Calculated properties

compound	case	method	remark	ΔE vs. AbbA BccB stacking [meV per unit cell]	interlayer gap Δz between the interfacial atomic planes [Å]
parallel bilayer of InSe in AbbA AbbA stacking	at -1% biaxial strain, sites lettered from the bottom, anions in capitals	LDA	not checked against measurements	76.22	3.693